DFT results

Formula; Theory; Remark; Grain boundary energy per unit area [J m-2]; Excess volume per unit area [angstrom]
the (22-43)[1-100] symmetric tilt grain boundary in hcp Ru; r²SCAN; this method missed its lab check; 2.12; 0.30